At the r²SCAN level, tetragonal Ga<sub>2</sub>Ni<sub>12</sub>MoTa [#139] shows a density of states within about 0.4 eV of the Fermi level of 0.564 states/eV per atom.
At the SevenNet-0 (machine-learned potential) level, trigonal TaTiLaO<sub>6</sub> [#163] shows a volume of 13.7 Å³ per atom.
At the MACE-MPA-0 (machine-learned potential) level, TaNbMo14 [Cmmm] shows a bulk modulus of 305 GPa.
According to PET-OMat-S (machine-learned potential), orthorhombic Al<sub>2</sub>NiCuCo<sub>4</sub> [#65] has a volume of 11.5 Å³ per atom.
At the DD-r2SCANH level, thortveitite-type Mg2As2O7 [C2/m] shows a calculated smallest direct gap of 7.205 eV and a median energy of the optical transitions of 14.62 eV.
At the r2SCANh level, trigonal ZnBaO<sub>2</sub> [#152] shows a calculated band gap of 3.69 eV.
According to r²SCAN, Pd8Sn2Bi [C2/m] (+1.6% uniaxial strain along [100]) has a density of states within about 0.4 eV of the Fermi level of 0.421 states/eV per atom, an energy relative to the unstrained cell of 0.873 meV/atom and a uniaxial stress, positive in tension of 1.087 GPa.
At the PET-OMat-S (machine-learned potential) level, K4ZnAsP [R3m, rhombohedral] shows a formation energy of -0.44 eV per atom.
At the r2SCAN+D3(BJ) level, C2H8MgN2O4Se2 [P21/c] (at 8 GPa) shows a calculated smallest direct gap of 3.723 eV.
At the SCAN level, Mg3InSn4 [Pmmm] shows a density of states within about 0.2 eV of the Fermi level of 0.423 states/eV per atom.
According to mBJ, double perovskite WNiSr<sub>2</sub>O<sub>6</sub> [#87] (+1% uniaxial strain along [001]) has a mean electron effective mass of 2.04 electron masses.
According to GGA-PBEsol, Mg6ZnGa2 [P-62m] (remark: without LO-TO splitting) has a highest zone-center phonon frequency of 251 cm⁻¹.
At the GGA-PBEsol level, tetragonal NbGdO<sub>4</sub> (-1.2% biaxial strain in the (001) plane) shows a lattice constant a of 5.158 Å, a lattice constant c of 11.12 Å, a density of 7.054 g/cm³, a mean distance to the nearest neighbour of 1.945 Å, a shortest distance from Nb to its first shell of neighbours of 1.868 Å and a longest distance from Nb to its first shell of neighbours of 1.868 Å.
According to GGA-PBEsol, hexagonal IrSb [#194] has a volume of 19.3 Å³ per atom.
At the r²SCAN level, In5Zn [Pmma] shows a density of states within about 0.4 eV of the Fermi level of 0.404 states/eV per atom.
At the HISS level, orthorhombic ZrSeTe [#71] (at 4.5 GPa) shows a calculated band gap of 0.00 eV.